A loss peak (mostly the O-H stretch of OH bonded to Si and Zr) in the infrared difference spectrum (after less before, reacting groups only, field normal to the surface, 20 cm-1 line width) of the step Zr-O-H* + Hf(NMe2)4 → Zr-O-Hf(NMe2)3* + HNMe2 (earlier: ZrCl4 binds at O-H and loses Cl as HCl, then H2O replaces the grafted group's Cl with OH, releasing HCl (three times)) on OH-terminated α-cristobalite SiO<sub>2</sub>(101) with 4.9 single Si-OH groups per nm² (1.6 nm² supercell) was studied in r²SCAN+rVV10 (remark: not checked against measurements; the product may have lower forms), where its infrared intensity lost (per cell, as that of one line of the same height) equals 13 km/mol.
the arsenic vacancy near the interface between Al<sub>2</sub>O<sub>3</sub> and In-terminated InAs(001) (at 5.1 Å into InAs off interface 1, the cation-terminated InAs (001) upper face bordering Al<sub>2</sub>O<sub>3</sub>, with bonds to 4 In) was studied in HSE06 (remark: one site in one model; one charge is only metastable; the defect moves or rebonds away from this site; this method missed its lab check; includes rebonding), where its vertical level above valence band of InAs (charge -2 to -3) equals 1.34 eV, its relaxation energy after the vertical transition (charge -2 to -3) equals 0.29 eV, its vertical level above valence band of InAs (charge -3 to -2) equals 0.80 eV, its relaxation energy after the vertical transition (charge -3 to -2) equals 0.25 eV and its mass-weighted displacement ΔQ between the charge states (-2/-3) equals 20.7 amu^½ Å.
Within rev-vdW-DF2, MoCl4 adsorbed on Si-terminated Mo3Si(110) precovered with 8.9 Si per nm² (1.35 nm² cell) (remark: this method missed its lab check on clean surfaces; it may split as it lands) is found to have a change in adsorption energy from the clean surface (positive if weaker) of 0.99 eV.
Within HSE06 on r²SCAN geometries, an O atom (neighbours Zn at 1.90 Å (which has 2 O), In at 2.07 Å (5 O), In at 2.13 Å (5 O); 3.03 Å from the defect) at an O vacancy holding one H (charge 0; as H on metal; the missing O was bonded to 1 Ga and 3 Zn; nearest metals Zn at 1.5 Å, Zn at 1.9 Å, Zn at 2.3 Å, Ga at 2.5 Å and In at 3.6 Å) in In-Ga-Zn oxide (amorphous, 1:3:6 metal atomic ratio) (remark: not checked against measurements; a learned potential made the glass; it may ionize in a larger cell; this form is never the stable one in HSE06) is found to have an isotropic ¹⁷O hyperfine coupling of -52.9 MHz, a principal ¹⁷O hyperfine value (smallest in size) of -44.8 MHz, a principal ¹⁷O hyperfine value (middle in size) of -45.3 MHz and a principal ¹⁷O hyperfine value (largest in size) of -68.7 MHz.
Within r²SCAN+rVV10, the reaction Si-O + NH3 → Si-NH2 + H-O of one molecule with one Si-O bond in Hf<sub>2</sub>Si<sub>2</sub>O<sub>5</sub>N<sub>2</sub> (amorphous) (initial state with the molecule next to a single representative bond, d(Si–O) = 1.59 Å, ∠Si–O–Hf = 129°, attacked Si bonded to 4 O, leaving O to 1 Si + 1 Hf) (remark: a learned potential made the glass; other bonds change too) is found to have a Bader charge of the attacked Si of 3.23 e, a Bader charge of the leaving O of -1.50 e, a Bader charge of the molecule's N of -1.28 e and a Bader charge of the transferred H of 0.43 e.
Within r²SCAN, atomic Rh incorporated interstitially in a-C:H ([H] = 36 at.%) (q = -1, midgap Fermi level, mean over the most stable site in each supercell) (remark: not checked against measurements; the glass is a bond-switching model; the glass settled further in some cells) is found to have a solution energy (against bulk Rh) of 2.20 eV and a solution energy (against a free Rh atom) of -3.21 eV.
Within r²SCAN+rVV10, a-Al<sub>2</sub>O<sub>3</sub> with surface OH (rearranged structure) after OH → Cl exchange at 0.9 sites/nm² (surface unit cell of 1.11 nm²) (remark: a rebuilt layer, which a real surface needn't reach; one patch of a glass that a learned potential made) is found to have a lowest unoccupied level of the slab's upper half (relative to vacuum) of -2.25 eV.
V migration by the interstitial mechanism in Ta4N5 (I4/m) was studied in r²SCAN, where its Bader charge of V (in the lowest state) equals 1.45 e, its magnetic moment of V (in the lowest state) equals 1.73 μB, its relaxation volume (in the lowest state) equals 4.1 Å³ and its shortest V-N distance (in the lowest state) equals 2.16 Å.
the reaction Ir(EtCp)(cod)* → Ir(cyclo[CCH2CH2CHCHCH2CH2CH])(EtCp)* + H* on Ir(211) precovered with 7.7 CO per nm² (1.82 nm² cell, cod: 1,5-cyclooctadiene) was studied in RPBE//rev-vdW-DF2 (remark: the barrier may be too high, as the path starts above the reactants' lowest state; the reactant is unbound in this method, so this means little), where its activation barrier from the adsorbed reactant equals 2.90 eV.
an N vacancy near the interface of SiO2 on Si3N4 (model 2) (1.2 Å into the amorphous Si3N4 from interface 2, at a site bonded to 3 Si) was studied in r²SCAN (remark: one site in one model; a metastable level in HSE06; the same calculation in HSE06 missed its lab check), where its transition level above valence band of amorphous Si3N4 (0/-1) equals 0.87 eV.
Within B2GP-PLYP-D3(BJ)//ωB97X-D3(BJ), the gas-phase dissociative ionization e⁻ + Y(SMe)3 → Y(SMe)2 + SMe⁺ (rearranged) + 2 e⁻ (remark: not checked against measurements) is found to have a thermochemical threshold energy at 0 K of 11.80 eV.
C incorporated on the O sublattice in polar orthorhombic HfO<sub>2</sub> (Pca2<sub>1</sub>) (at the O site with 4 Hf neighbors (average distance 2.18 Å), spin moment 0 μB in the +2 charge state and 1 μB in the +1 charge state, with the +2 charge state in a metastable structure) was studied in HISS (remark: from an extrapolated curve; such barriers missed their lab check, and real ones can be far lower), where its classical capture barrier from the configuration-coordinate curves (electron capture at charge +2) equals 0.92 eV.
Within transition-state theory on HSE06-D3(BJ)//r²SCAN+rVV10, the etch step O3(g) → O (on 1 S) + O2 (near the surface, with no covalent bond to it) (O3 breaking its O-O bond) on WS<sub>2</sub> monolayer (surface unit cell of 1.39 nm²) (remark: not checked against measurements; a spin crossing wasn't calculated) is found to have a log10 of the rate of crossing the barrier in s⁻¹ (from the gas at 1 Torr, per free site, 25 °C) of -11.2, a log10 of the rate of crossing the barrier in s⁻¹ (from the gas at 1 Torr, per free site, 250 °C) of -5.1 and a log10 of the rate of crossing the barrier in s⁻¹ (from the gas at 1 Torr, per free site, 600 °C) of -1.7.
Within HSE06-D3(BJ)//r²SCAN+rVV10, the reaction As(CH3)3(g) → As(CH3)2* + CH3* (dissociative adsorption; As(CH3)2 goes to the As atom and CH3 to the Al atom) at two bonded surface atoms (bare Al and bare As) on clean AlAs(110) slab (1.36 nm² surface cell) (remark: not checked against measurements) is found to have an adsorption energy before reaction (negative if bound) of -1.60 eV and a reaction energy (from the separated reactants to the product) of -1.41 eV.
An O atom (bonded to 2 In and 2 Zn; 3.17 Å from the defect) at an O vacancy holding two H (charge 0; as two H on metals; the missing O was bonded to 3 In and 1 Zn; nearest metals In at 2.0 Å, In at 2.1 Å, Zn at 2.5 Å, In at 2.6 Å and Zn at 3.2 Å) in amorphous In-Ga-Zn oxide (In:Ga:Zn = 2:1:3) was studied in LAK on r²SCAN geometries (remark: such values missed their lab check; a learned potential made the glass), where its quadrupole coupling C_Q of ¹⁷O equals -3.17 MHz.
Within r²SCAN+rVV10//rev-vdW-DF2, the reaction Al(CH<sub>3</sub>CH(CH<sub>2</sub>)CH<sub>3</sub>)Br* → Al(CH<sub>3</sub>CH(CH<sub>2</sub>)CH<sub>3</sub>)* + Br* on Al-terminated D023-ZrAl<sub>3</sub>(110) (remark: this method puts whole depositions too far uphill) is found to have a reaction energy (each species adsorbed separately) of -0.01 eV.
antipolar orthorhombic (Pbca) HfO<sub>2</sub> doped with 12.5 cat.% Sc, charge-compensated by oxygen vacancies on 3.12% of the O sites (+2% biaxial strain relative to the polar phase's (001) plane, lowest-energy orientation for this phase, one Hf<sub>28</sub>Sc<sub>4</sub>O<sub>62</sub> SQS cell) was studied in r²SCAN+rVV10 (remark: not checked against measurements), where its computed band gap (counting any defect levels) equals 4.18 eV.
Within HSE06, C incorporated on the Sn sublattice in O<sub>4</sub>SnZn<sub>2</sub> (P4<sub>1</sub>22) (remark: this charge state isn't settled) is found to have a distance from the C atom to its nearest neighbour, O (charge +4) of 1.27 Å, a displacement of the C atom from the lattice site (charge +4) of 1.32 Å, a distance from the C atom to its nearest neighbour, O (charge +2) of 1.27 Å, a displacement of the C atom from the lattice site (charge +2) of 1.15 Å, a distance from the C atom to its nearest neighbour, O (charge +1) of 1.28 Å and a displacement of the C atom from the lattice site (charge +1) of 1.19 Å.
Within DD-PBE0 on HSE06 geometries, N incorporated on the O sublattice next to Si incorporated on the Hf sublattice in ordered Hf<sub>0.5</sub>Zr<sub>0.5</sub>O<sub>2</sub> (Pc) (polar orthorhombic phase, Hf and Zr in alternate (001) planes, charge +2, spin 1/2, on the O site with 2 Hf and 2 Zr at a mean 2.19 Å, about C1 symmetry, nucleus: Zr with 6 O at 2.00 to 2.17 Å and 1 N at 2.39 Å, 2.39 Å from the atom with the most spin) (remark: the isotropic part lacks core polarization) is found to have an axial ⁹¹Zr hyperfine coupling b (A∥ = a + 2b) of 0.30 MHz.
Within r²SCAN+rVV10, Li incorporated on the As sublattice in alpha-As<sub>2</sub>Se<sub>3</sub> (4e position, CN = 3 (Se), average neighbour distance 2.42 Å) is found to have a Bader charge of the Li atom (defect charge +2) of 0.90 e, a Bader charge of the Li atom (defect charge 0) of 0.90 e and a Bader charge of the Li atom (defect charge -2) of 0.88 e.
Within HSE06 on r²SCAN+rVV10 geometries, Al<sub>0.75</sub>Sc<sub>0.25</sub>N:Ca,Si (4.17 and 4.17 cat%, respectively), layered hexagonal structure with the layers fixed flat (cell and ions relaxed to zero stress, single Al<sub>32</sub>Sc<sub>12</sub>Si<sub>2</sub>Ca<sub>2</sub>N<sub>48</sub> SQS cell) (remark: this method missed its lab check) is found to have a computed band gap (counting any defect levels) of 3.10 eV.
SiBr<sub>2</sub>CH<sub>3</sub>* decomposition to CH<sub>3</sub>* and SiBr<sub>2</sub>* over the Si-terminated (210) facet of HfSi (lattice parameters ordered b < c < a) was studied in optB88-vdW//rev-vdW-DF2 (remark: the same calculation in rev-vdW-DF2 missed its lab check), where its activation barrier from the adsorbed reactant equals 1.39 eV.
perovskite-type SrTiO<sub>3</sub> in which calcium replaces 1 of the strontium atoms and zirconium replaces 1 of the titanium atoms in 8 formula units (one special quasirandom structure, stress-free, space group P1, pseudo-cubic axes ordered a ≤ b ≤ c) was studied in LDA (remark: not checked against measurements), where its lattice constant a equals 3.869 Å, its lattice constant b equals 3.875 Å, its lattice constant c equals 3.876 Å and its volume per formula unit equals 58.11 Å³.
Within rev-vdW-DF2//r²SCAN+rVV10, the reaction OH(surface) + 1/2 F2(g) → F(surface) + 1/2 O2(g) + 1/2 H2(g) on Ge(100)-(2×1) with one OH and one H on each dimer, all OH on the same side of the dimer row, after replacing 0.8 OH per nm² by F (surface unit cell of 1.28 nm²) (remark: r2SCAN+rVV10 missed its lab check on metals) is found to have a mean reaction energy (from zero up to this coverage) of -0.56 eV.